Simulation summary

Within r2SCAN, As4 Nb1 Ta1 (Cm, monoclinic) (-1.5% [001] uniaxial strain) is found to have a strain-induced change in total energy of 3.252 meV/atom and an axial stress under uniaxial loading (tensile positive) of -3.869 GPa.